Simulation summary

V3Be7Si2 in R3m was studied in phonons alone in r²SCAN, at 300 K, where its r2SCAN electron mean free path at 300 K equals 5.9 nm.
Within phonons alone in r²SCAN, at 300 K, ScPtBe in Cmcm is found to have a r2SCAN electron mean free path at 300 K of 5.5 nm.